Simulation summary

PBEsol+D3(BJ) predicts that Al3InSe4 in P63mc, hexagonal has a calculated direct band gap of 1.554 eV.